First-principles data

When rhombohedral CrLuO3 [R3c] is calculated with r²SCAN+U, the mass per unit volume is 8.24 g cm⁻³ and the ΔE vs. competing phases is 61 meV/atom.

We ran r2SCAN meta-GGA on rhombohedral HgTlF3 [R3c] and found that its mass per unit volume is 8.66 g cm⁻³, its ΔE vs. competing phases is 23 meV/atom and its atomisation energy per atom is 2.77 eV atom⁻¹.

When Mo2Co3Si [P63/mmc] is calculated with r2SCAN meta-GGA, the mass per unit volume is 9.22 g cm⁻³, the atomisation energy per atom is 5.20 eV atom⁻¹ and the DOS at EF is 1.00 per eV per atom.

We ran r2SCAN meta-GGA on tetragonal BeCN2 [I-4m2] and found that its mass per unit volume is 2.15 g cm⁻³, its ΔE vs. competing phases is 57 meV/atom and its atomisation energy per atom is 5.78 eV atom⁻¹.